{"formula": "P-3m1 Ta2C(01-11) on P4/mmm NbIr(101)", "xc": "r2SCAN+rVV10", "work of separation [J/m²]": 4.38, "shortest distance across [Å]": 2.27, "contact potential [eV]": 0.22}